First-principles data

Formula & Symmetry & System & Theory & Remark & Electron work function [eV] & expt. \\
\hline
CuAuSn & I4/mmm & (001) surface, 12.8 Å film & PBE & - & 4.44 & - \\
TaC & - & (11-20) film, about 8 Å thick, with V for the outermost Ta & AM05 & - & 3.58 & - \\
HgSbTe$_{2}$ & P$\bar{6}$m2 & (11$\bar{2}$0) surface, 7.7 Å film & PBE & - & 4.51 & - \\
C54 TiSi$_{2}$ & Fddd & (010) surface, 8.2 Å film & PBEsol & - & 4.56 & TiSi2 (Fddd): work function 3.95 eV \\
NiCu & P$\bar{6}$m2 & (11$\bar{2}$0) surface, 4.9 Å film & r2SCAN & doubtful & 4.39 & - \\
η-AuSn$_{4}$ & Ccce & (001) surface, 9.8 Å film & r2SCAN & - & 4.43 & - \\
LuPd3 & Pm-3m & (111) surface, 9.3 Å film & PBEsol & - & 4.34 & - \\
VPtSi & F$\bar{4}$3m & (110) surface, 6.1 Å film & LDA & - & 4.63 & - \\
AuInSn & I4mm & (110) surface, 7.0 Å film & PBE & - & 4.20 & - \\
tetrataenite (NiFe) & - & (110) surface, 3.5 Å film & PBEsol & - & 4.76 & - \\
GeSSe & P3m1 & nanosheet, 3 layers & PBE+D3(BJ) & doubtful & 5.98 & - \\
Mo4GaS8 & F-43m & (001) surface, 14.5 Å film & PBEsol & - & 5.02 & - \\
AuCoAs$_{2}$ & P$\bar{3}$m1 & (11$\bar{2}$0) surface, 3.8 Å film & r2SCAN & - & 4.70 & - \\
Zn$_{2}$NCl & P3m1 & nanosheet, 4 layers & PBEsol+D3 & doubtful & 3.14 & - \\
PdNiSi4 & R-3m & (11-20) surface, 5.9 Å film & PBEsol & - & 5.04 & - \\
TiNiGe$_{2}$ & Pmn2$_{1}$ & (100) surface, 3.9 Å film & LDA & - & 4.74 & - \\